Computed values

Compound	Symmetry	System	Theory	Remark	Result
AlN	P4$_2$/mnm	+2% (110) biaxial strain	PET-MAD-S 1.6+D3(BJ) (machine-learned potential)	-	strain-induced change in total energy 11.14 meV atom⁻¹; mean in-plane normal stress in the tension-positive convention 8.143 GPa
Ga$_2$In$_2$STe$_3$	P3m1	(0001)-plane biaxial strain: +3%, cell clamped out of plane	r²SCAN+D3(BJ)	-	strain-induced change in total energy 14.89 meV atom⁻¹; mean in-plane normal stress in the tension-positive convention 2.418 GPa
ilmenite-type NbLiO$_3$	-	[1$\bar{1}$00]–[11$\bar{2}$0] shear strain: +3%	DFT (r2SCAN)	-	strain-induced change in total energy 1.799 meV atom⁻¹; shear stress 1.719 GPa
RhLaP	I4$_1$md	-1.6% [110] uniaxial strain	MACE-MPA-0 (machine-learned potential)	-	strain-induced change in total energy 1.556 meV atom⁻¹; σ$_{uniaxial}$ (tensile > 0) -1.534 GPa
α-Pt$_2$Si	-	+1.2% (100) biaxial strain	PET-OMAD-S (machine-learned potential)	doubtful	strain-induced change in total energy 2.687 meV atom⁻¹; mean in-plane normal stress in the tension-positive convention 2.281 GPa
rhombohedral Bi$_2$Se$_3$	-	+2.4% strain along the [11$\bar{2}$0] axis, no transverse cell relaxation	GFN1-xTB (tight binding)	-	strain-induced change in total energy 3.555 meV atom⁻¹; σ$_{uniaxial}$ (tensile > 0) 1.791 GPa
rutile GeO$_2$	P4$_2$/mnm	[001]–[100] shear strain: +4.5%	DFT-LDA	-	strain-induced change in total energy 9.018 meV atom⁻¹; shear stress 6.935 GPa
Ga$_6$In$_2$Se$_7$S	P3m1	+0.5% (0001) biaxial strain	r²SCAN+D3(BJ)	-	strain-induced change in total energy 0.447 meV atom⁻¹; mean in-plane normal stress in the tension-positive convention 0.561 GPa
1T-PtS$_2$	-	-1.5% (10$\bar{1}$0) biaxial strain	rVV10	-	strain-induced change in total energy 3.137 meV atom⁻¹; mean in-plane normal stress in the tension-positive convention -1.799 GPa
K2NiF4-type ZrBa$_2$O$_4$	-	[110]–[001] shear strain: +4.5%	PET-OMAD-S (machine-learned potential)	-	strain-induced change in total energy 4.722 meV atom⁻¹; shear stress 2.028 GPa
AlAuS$_2$	R$\bar{3}$m	+1% (0001) biaxial strain	DFT (PBEsol)	-	strain-induced change in total energy 1.536 meV atom⁻¹; mean in-plane normal stress in the tension-positive convention 1.287 GPa
TiSiC2	R3m	+2% biaxial strain in the (0001) plane	DFT (r2SCAN)	-	strain-induced change in total energy 11.76 meV atom⁻¹; mean in-plane normal stress in the tension-positive convention 7.785 GPa
AlGa$_2$P$_3$	I$\bar{4}$m2	+1.5% (001) biaxial strain	GFN1-xTB (tight binding)	-	strain-induced change in total energy 3.109 meV atom⁻¹; mean in-plane normal stress in the tension-positive convention 1.495 GPa
ZnCdTe$_2$	Pmm2	-2% (001) biaxial strain	DFT (PBEsol)	-	strain-induced change in total energy 4.132 meV atom⁻¹; mean in-plane normal stress in the tension-positive convention -1.092 GPa
zinc blende BeS	F$\bar{4}$3m	-3% (001) biaxial strain	PET-OMat-S (machine-learned potential)	-	strain-induced change in total energy 14.80 meV atom⁻¹; mean in-plane normal stress in the tension-positive convention -5.656 GPa
Ti$_2$LaKO$_6$	C2/m	+2% [010] uniaxial strain	DFT (r2SCAN)	-	strain-induced change in total energy 3.231 meV atom⁻¹; σ$_{uniaxial}$ (tensile > 0) 3.051 GPa
Ge$_5$Si$_3$	Pm	(001)-plane biaxial strain: +3.6%, cell clamped out of plane	DFT (r2SCAN)	-	strain-induced change in total energy 33.73 meV atom⁻¹; mean in-plane normal stress in the tension-positive convention 6.369 GPa
Mg$_2$SiO$_4$	P$\bar{3}$m1	+0.5% (0001) biaxial strain	DFT (PBEsol)	-	strain-induced change in total energy 0.255 meV atom⁻¹; mean in-plane normal stress in the tension-positive convention 1.144 GPa
ReB2-type RuB2	P63/mmc	+2% uniaxial strain along [0001]	DFT (r2SCAN)	doubtful	strain-induced change in total energy 8.322 meV atom⁻¹
SnCu$_2$BeTe$_4$	I$\bar{4}$	-2.4% [100] uniaxial strain	DFT (PBEsol)	-	strain-induced change in total energy 2.153 meV atom⁻¹; σ$_{uniaxial}$ (tensile > 0) -1.062 GPa
zinc blende AlP	F$\bar{4}$3m	(111)-plane biaxial strain: +3%, cell clamped out of plane	DFT (PBEsol)	-	strain-induced change in total energy 23.05 meV atom⁻¹; mean in-plane normal stress in the tension-positive convention 5.647 GPa
zinc blende ZnO	-	-1.2% [001] uniaxial strain	DFT-LDA	-	strain-induced change in total energy 0.338 meV atom⁻¹; σ$_{uniaxial}$ (tensile > 0) -0.623 GPa
NiO$_2$	P6$_3$mc	(0001)-plane biaxial strain: +1.5%, cell clamped out of plane	rVV10	doubtful: it relaxed to a cell whose proportions differ from the given one's by over 8%	strain-induced change in total energy 5.774 meV atom⁻¹; mean in-plane normal stress in the tension-positive convention 5.959 GPa
Ag2Cu2TiTe4	I-42m	-0.75% biaxial strain in the (001) plane	DFT (PBEsol)	-	strain-induced change in total energy 0.594 meV atom⁻¹; mean in-plane normal stress in the tension-positive convention -0.502 GPa